crystal & space group & system & theory & remark & isotropic HFCC of ²⁹Si [MHz] & A_dip(²⁹Si) (A∥ = A_iso + 2A_dip) [MHz] \\
\hline
alpha-quartz silica & #154 & complex formed by hafnium substituting for silicon and zirconium substituting for silicon (Hf_Si–Zr_Si), charge +1, spin 1/2, about C1 symmetry, nucleus: Si with 4 O at 1.59 to 1.63 Å, 3.53 Å from the atom with the most spin & DD-PBE0 on HSE06 geometries & the isotropic part lacks core polarization & 1.97 & -0.34 \\
diamond cubic Si & Fd-3m & Au on Si's site next to In on Si's site, charge -1, spin 1/2, about Cs symmetry, nucleus: Si with 3 Si at 2.32 to 2.35 Å and 1 Au at 2.35 Å, 4.13 Å from the atom with the most spin & PBEsol on HSE06 geometries & rough, as it's sensitive to the k-mesh; the isotropic part lacks core polarization & 11.8 & 0.50 \\
4H-SiC & P63mc & Be on C's site, 4H polytype, charge -1, spin 1/2, on the quasi-cubic site of C, about Cs symmetry, nucleus: Si with 4 C at 1.88 to 1.90 Å, 4.76 Å from the atom with the most spin, mean of 2 alike & r2SCAN on HSE06 geometries & rough, as it's sensitive to the k-mesh; the isotropic part lacks core polarization & -5.95 & -2.72 \\
beta-silicon nitride & #176 & mercury substituting for silicon (Hg_Si), charge 0, spin 1, about Cs symmetry, nucleus: Si with 4 N at 1.71 to 1.73 Å, 1.73 Å from the atom with the most spin & HSE06 hybrid DFT & the isotropic part lacks core polarization & 13.7 & 0.15 \\